Computed values

crystal, case, method, remark, height of P above the clean surface's top atoms [Å], distance from P to the nearest Si [Å], distance from P to the nearest Co [Å], Bader charge of P [e]
P penetration TS at CoSi2(111) (Si-terminated), "P coverage 2.0 atoms/nm², between the most stable surface site and the most stable subsurface site up to 2.58 Å deep", rev-vdW-DF2, the saddle leads to a state with a displaced host atom, -1.96, 2.17, 2.20, -0.95